hydrolysis of the Si–Ge bond in the SiGe cluster model Si(GeH$_3$)$_2$F-GeH$_3$ by H2O in aqueous solution, associative pathway in pure water, 3 extra explicit H2O
functional: ωB97M-V/SMD//B3LYP-D4
remark: this method missed its lab check; ωB97M-V's barriers for Ge and SiGe are far above those from measured etch rates
overall free-energy barrier ΔG‡ (25 °C, largest climb from the reactants or any earlier minimum): 81.4 kJ/mol
log₁₀(k$_{TST}$/s⁻¹) per bond (pure H₂O, 25 °C): -1.5

amorphous In-Ga-Zn oxide (In:Ga:Zn = 4:1:1), O atom (bonded to 4 In; 3.29 Å from the defect) at interstitial H (charge +1; as a hydroxyl; nearest metals Ga at 2.4 Å, In at 2.7 Å, In at 2.7 Å, Ga at 2.9 Å and Ga at 3.1 Å)
functional: LAK on r2SCAN geometries
remark: such values missed their lab check; a learned potential made the glass; the sign means little, as η is near 1
¹⁷O quadrupolar coupling constant C_Q: 2.36 MHz

low-density a-SiO$_2$, one HCl molecule, single-cell bottleneck in a ring containing 10 silicon and 10 oxygen atoms, center-to-nearest-atom distance 2.72 Å in the pristine glass, closest approach 2.35 Å between H and O, evaluated at the transition state
functional: r2SCAN+rVV10
remark: the glass is a bond-switching model
highest harmonic frequency of the guest (host atoms fixed): 2920 cm-1
2nd highest harmonic frequency of the guest (host atoms fixed): 330 cm-1
3rd highest harmonic frequency from the guest-only partial Hessian: 150 cm-1
harmonic vibrational frequency of the guest's 4th highest mode with the glass atoms frozen: 140 cm-1
harmonic vibrational frequency of the guest's 5th highest mode with the glass atoms frozen: 90 cm-1

LiCu2Sn (P63/mmc), r2SCAN structure
functional: PBEsol + Boltzmann transport with a constant mean free path
remark: not checked against measurements
Δρ$_⊥$/ρ$_0$ (orbital, averaged over three axes, Bλ = 100 T·nm): 1.2 %
Δρ$_⊥$/ρ$_0$ (orbital, averaged over three axes, Bλ = 1000 T·nm): 24 %
longitudinal orbital MR (three-axis average, field × mean free path = 100 T nm): 0.35 %
longitudinal orbital MR (three-axis average, field × mean free path = 1000 T nm): 6.6 %

BN (No. 216), (111) extrinsic stacking fault
functional: PBEsol on r2SCAN geometries
change in electron potential energy across the fault in the direction of the cation face: 0.080 eV

gaseous RhO, name: rhodium monoxide
functional: CCSD(T)//ωB97X-D3(BJ)
remark: not checked against measurements
vertical ionization energy: 8.65 eV
adiabatic IP: 8.64 eV

Mg-doped anatase TiO$_2$ with 2 Mg substituting for Ti and 2 oxygen vacancies per 8 formula units, lowest-energy config. found, stress = 0, SG P21, ideal anatase axes, a ≤ b, single domain, const. strain, T = 0 K
functional: LDA
remark: the same calculation in r2SCAN+rVV10 missed its lab check; the anatase cell is probably only metastable; the anatase cell is partly reconstructed
static relative permittivity ε$_r$ (lowest principal value): 15.0
intermediate principal static dielectric constant: 18.4
largest principal static dielectric constant: 21.9

gas-phase dissociative ionization e⁻ + Ta(O)Me → TaMe⁺ + O + 2 e⁻
functional: PBE0-D3(BJ)//ωB97X-D3(BJ)
remark: not checked against measurements
E$_{th}$ (thermochemical, 0 K): 14.67 eV

isolated neutral P–Ta diatomic system, lowest electronic state found, head-on collision, vs. center-of-mass energy
functional: scalar-relativistic ωB97M-V
remark: not checked against measurements
distance of closest approach r$_0$ at E = 1000 eV: 0.569 Å
distance of closest approach r$_0$ at E = 3000 eV: 0.4003 Å

gas-phase dissociation InF3(NHMe2)⁻ → InF2(NHMe2) + F⁻
functional: ωB97M-V//ωB97X-D3(BJ)
remark: not checked against measurements
dissociation energy (T = 0 K): 2.72 eV

CCHCHC(C)CC adsorbed on Ir(211)
functional: r2SCAN+rVV10//rev-vdW-DF2
remark: the same calculation in rev-vdW-DF2 missed its lab check
reaction energy of formation from gaseous CH$_4$ and gaseous H$_2$: 8.77 eV

reactant complex of the gas-phase ligand exchange WOCl4 + SiH3N(CH3)2 → WO(N(CH3)2)Cl3 + SiH3Cl, 2S+1 = 1
functional: ωB97X-D3(BJ)
entropy minus the summed entropies of the isolated reactants, all at 1 bar and 298 K: -196.3 J/(mol K)
Hirshfeld fragment charge (first reactant): -0.06 e